DFT results

Formula; Space group; Case; Method; Surface energy γ [J m-2]
MgPtNiAl; F-43m; (110) surface, 8.5 Å film; DFT-r2SCAN; 1.34
Hf3Ti2TaN6; C2/m; (010) surface, 14.0 Å film; DFT-r2SCAN; 2.71
vanadyl molybdate (VMoO₅); Cm; (010) slab, 3.7-Å-thick slab; DFT-r2SCAN; 0.14
InGaWO₆(100); P-42₁m; 9.4-Å-thick slab; DFT-r2SCAN; 1.06